At the level of a mean-field microkinetic model on optB88-vdW//rev-vdW-DF2 (worse than guessing on published processes), thermal ALD of rhodium on the (211) surface of rhodium by sequential exposure to [Rh(η5-C5H4Et)(η4-1,3-cyclohexadiene)] and N2H4 (doses: 10 Pa for 2 s then 100 Pa for 10 s, with 5 s purges, chd: 1,3-cyclohexadiene) (remark: this model missed its lab check; every site acts as a step edge in the model; the precursor already loosens a ligand as it lands; the model has no sink for the precursor's carbon, so any that stays limits growth; self-limited growth, with solid C favoured) shows a net Rh loading per cycle at T = 300 °C of 0.38 atoms/nm².